DFT results

## the gas-phase reaction BCl2(OiPr) → BHCl2 + Me2CO
CCSD(T)//PBE0-D3(BJ) results
remark: not checked against measurements
reaction enthalpy at 298 K: 189.4 kJ/mol

## gas-phase reaction SiCl(CH3)3 → C2H6 + SiClCH3
rev-vdW-DF2//PBE0-D3(BJ) results
remark: not checked against measurements
reaction enthalpy at 298 K: 228.6 kJ/mol

## gas-phase reaction TeH(vinyl) → TeH2 + C2H2
r2SCAN-D4//PBE0-D3(BJ) results
remark: not checked against measurements
reaction enthalpy at 298 K: 152.2 kJ/mol

## gas-phase oxidative addition Cu(hfac) + H2 → CuH2(hfac), hfac: hexafluoroacetylacetonate
PW6B95-D3(BJ)//ωB97X-D3(BJ) results
remark: the same calculation in ωB97M-V missed its lab check on transition metals' reaction enthalpies; a species has a lower, rearranged form; a species is a high-lying triplet, not what would really form
enthalpy of reaction at 298 K: 269.6 kJ/mol

## gas-phase reaction In(OiPr)3 + H2O → In(OH)(OiPr)2 + iPrOH
ωB97M-V//PBE0-D3(BJ) results
remark: not checked against measurements
reaction enthalpy at 298 K: 6.9 kJ/mol
free energy change ΔG for the reaction at 298 K, 1 bar: -8 kJ/mol
free energy change ΔG for the reaction at 500 K, 1 bar: -20 kJ/mol
free energy change ΔG for the reaction at 700 K, 1 bar: -33 kJ/mol

## gas-phase reaction Ga(OMe)3 + H2S → Ga(OMe)2(SH) + MeOH
PBE0-D3(BJ) results
remark: not checked against measurements
reaction enthalpy at 298 K: -44.5 kJ/mol
reaction entropy at a temperature of 298 K and a pressure of 1 bar: 14 J/(mol K)

## gas-phase reaction RuCp2 + SiCl(OSiH3)3 → RuCpCl + Si(OSiH3)3(cyclo[CHCHCHCHCH]), second reactant: a molecular model of a chloride; surface modeled: silica
PW6B95-D3(BJ)//ωB97X-D3(BJ) results
remark: not checked against measurements
enthalpy of reaction at 298 K: 262.1 kJ/mol

## the gas-phase silylation Ni(acac)2 + Si2H6 → Ni(SiH3)(acac) + SiH3OC(CH3)(CHC(CH3)(O)), acac: acetylacetonate
PBE0-D3(BJ)//ωB97X-D3(BJ) results
remark: not checked against measurements; a ground state's spin is unsure
enthalpy of reaction at 298 K: 111.9 kJ/mol

## gas-phase reaction SiMe3(NMe2) + HF → SiMe2F(NMe2) + CH4
PBE0-D3(BJ) results
reaction enthalpy at 298 K: -154.0 kJ/mol
reaction entropy at a temperature of 298 K and a pressure of 1 bar: -5 J/(mol K)

## formation of CoH(CH3O)(CO)2(NO) from Co(CO)2(NO) and CH3OH by gas-phase oxidative addition
ωB97M-V//ωB97X-D3(BJ) results
remark: this method missed its lab check on transition metals' reaction enthalpies; spin-contaminated; a species has a lower, rearranged form; the path may end in a higher isomer of the product
enthalpy of reaction at 298 K: 74.8 kJ/mol
molar Gibbs energy change on reaction at 100 °C and a pressure of 1 bar: 133.0 kJ/mol
molar Gibbs energy change on reaction at 200 °C and a pressure of 1 bar: 148.9 kJ/mol
molar Gibbs energy change on reaction at 300 °C and a pressure of 1 bar: 164.6 kJ/mol
molar Gibbs energy change on reaction at 400 °C and a pressure of 1 bar: 180.2 kJ/mol

## gas-phase reaction Al(N(CH3)2)2Cl → Al(N(CH3)2)(CH3N)Cl + CH3
ωB97M(2)//PBE0-D3(BJ) results
remark: not checked against measurements
reaction enthalpy at 298 K: 372.0 kJ/mol

## the gas-phase reaction AuMe3(PMe3) + NH3 → AuMe2(NH2)(PMe3) + CH4
PBE0-D3(BJ) results
remark: not checked against measurements
reaction enthalpy at 298 K: -6.0 kJ/mol
reaction entropy at a temperature of 298 K and a pressure of 1 bar: -1 J/(mol K)

## the gas-phase reaction Zn(dmap)2 + H2O → Zn(OH)(dmap) + Hdmap, dmap: 1-dimethylamino-2-propoxo
ωB97M(2)//PBE0-D3(BJ) results
remark: not checked against measurements
reaction enthalpy at 298 K: 51.5 kJ/mol

## gas-phase reaction cyclo[C(CH2CH3)(SiCl3)CHCHCHCH] → EtCp + SiCl3
ωB97M-V//PBE0-D3(BJ) results
remark: not checked against measurements
reaction enthalpy at 298 K: 304.3 kJ/mol

## metathesis reaction MoO2F2 + SiH2Cl2 → MoO2ClF + SiH2ClF in the gas phase
ωB97M-V//ωB97X-D3(BJ) results
remark: not checked against measurements
enthalpy of reaction at 298 K: -42.0 kJ/mol
molar Gibbs energy change on reaction at 100 °C and a pressure of 1 bar: -46.1 kJ/mol
molar Gibbs energy change on reaction at 200 °C and a pressure of 1 bar: -47.1 kJ/mol
molar Gibbs energy change on reaction at 300 °C and a pressure of 1 bar: -48.1 kJ/mol
molar Gibbs energy change on reaction at 400 °C and a pressure of 1 bar: -49.1 kJ/mol

## gas-phase reaction Se(OEt)2 → Se(OH)(OEt) + C2H4
ωB97M-V//PBE0-D3(BJ) results
remark: not checked against measurements
reaction enthalpy at 298 K: 66.5 kJ/mol
free energy change ΔG for the reaction at 298 K, 1 bar: 18 kJ/mol
free energy change ΔG for the reaction at 500 K, 1 bar: -17 kJ/mol
free energy change ΔG for the reaction at 700 K, 1 bar: -52 kJ/mol

## gas-phase reaction HfI4 → HfI3 + I
r2SCAN-D4//PBE0-D3(BJ) results
remark: not checked against measurements
reaction enthalpy at 298 K: 349.9 kJ/mol

## gas-phase addition Ta((CH3)3CN)(N(CH3)2)3 + H2 → TaH((CH3)3CNH)(N(CH3)2)3
r2SCAN-D4//ωB97X-D3(BJ) results
remark: not checked against measurements
enthalpy of reaction at 298 K: 16.9 kJ/mol

## gas-phase reaction Ti(NMe2)4 + HF → TiF(NMe2)3 + HNMe2
PBE0-D3(BJ) results
remark: not checked against measurements
reaction enthalpy at 298 K: -108.1 kJ/mol
reaction entropy at a temperature of 298 K and a pressure of 1 bar: 28 J/(mol K)

## gas-phase reaction Al(N(CH3)2)(CH3)2 → AlH(CH3)2 + CH3NCH2
rev-vdW-DF2//PBE0-D3(BJ) results
remark: the same calculation in ωB97M-V missed its lab check
reaction enthalpy at 298 K: 178.4 kJ/mol

## gas-phase reaction Ti(NEt2)4 + H2S → Ti(NEt2)3(SH) + HNEt2
ωB97M-V//PBE0-D3(BJ) results
remark: not checked against measurements
reaction enthalpy at 298 K: -46.1 kJ/mol
free energy change ΔG for the reaction at 298 K, 1 bar: -58 kJ/mol
free energy change ΔG for the reaction at 500 K, 1 bar: -67 kJ/mol
free energy change ΔG for the reaction at 700 K, 1 bar: -76 kJ/mol

## the gas-phase reaction Si(NHMe)4 → SiH(NHMe)3 + HN=CH2
r2SCAN-D4//PBE0-D3(BJ) results
remark: not checked against measurements
reaction enthalpy at 298 K: 184.3 kJ/mol

## gas-phase reaction CH3CH(CH3)NCCHNC(CH3)CH3 → CH3C(CH3)NCHCNH + CH3CHCH2
r2SCAN-D4//PBE0-D3(BJ) results
remark: not checked against measurements
reaction enthalpy at 298 K: 89.7 kJ/mol

## gas-phase reaction Te(OiPr)2 + H2O → Te(OH)(OiPr) + iPrOH
PBE0-D3(BJ) results
remark: not checked against measurements
reaction enthalpy at 298 K: 12.7 kJ/mol
reaction entropy at a temperature of 298 K and a pressure of 1 bar: 42 J/(mol K)

## gas-phase reaction SbH3 + HF → SbH2F + H2
PBE0-D3(BJ) results
remark: not checked against measurements
reaction enthalpy at 298 K: -7.8 kJ/mol
reaction entropy at a temperature of 298 K and a pressure of 1 bar: -9 J/(mol K)

## gas-phase reaction PtO2 → PtO + O
PBE0-D3(BJ) results
remark: not checked against measurements
reaction enthalpy at 298 K: 428.9 kJ/mol
entropy change on reaction at a temperature of 298 K and a pressure of 1 bar: 138 J/(mol K)

## gas-phase reaction RhCp(chd) + H2 → RhH(chd) + CpH, chd: 1,3-cyclohexadiene
ωB97M-V//PBE0-D3(BJ) results
remark: not checked against measurements
reaction enthalpy at 298 K: 232.3 kJ/mol
free energy change ΔG for the reaction at 298 K, 1 bar: 211 kJ/mol
free energy change ΔG for the reaction at 500 K, 1 bar: 197 kJ/mol
free energy change ΔG for the reaction at 700 K, 1 bar: 183 kJ/mol

## gas-phase reaction Ru(C2H5)Cp(CO)2 + SiH(OSiH3)3 → Ru(Si(OSiH3)3)Cp(CO)2 + C2H6, second reactant: a molecular model of a hydride; surface modeled: silica
PW6B95-D3(BJ)//ωB97X-D3(BJ) results
remark: not checked against measurements
enthalpy of reaction at 298 K: -144.6 kJ/mol

## gas-phase reaction Al(dmap)I2 → Al(CH3)I2 + CH3N(CH3)CH2CHO, dmap: 1-dimethylamino-2-propoxide
CCSD(T)//PBE0-D3(BJ) results
remark: not checked against measurements
reaction enthalpy at 298 K: 305.0 kJ/mol

## the gas-phase addition MoO2Cl2 + NH3 → MoO(NH2)(OH)Cl2
r2SCAN-D4//ωB97X-D3(BJ) results
remark: not checked against measurements
enthalpy of reaction at 298 K: 18.9 kJ/mol

## gas-phase reaction RhCl(cod) + SiH4 → RhH(cod) + SiH3Cl, cod: 1,5-cyclooctadiene
PBE0-D3(BJ) results
remark: not checked against measurements
reaction enthalpy at 298 K: 54.6 kJ/mol
reaction entropy at a temperature of 298 K and a pressure of 1 bar: 16 J/(mol K)

## the gas-phase reaction Zn(NMe2)2 + H2S → Zn(NMe2)(SH) + HNMe2
PBE0-D3(BJ) results
remark: not checked against measurements
reaction enthalpy at 298 K: -86.2 kJ/mol
reaction entropy at a temperature of 298 K and a pressure of 1 bar: 26 J/(mol K)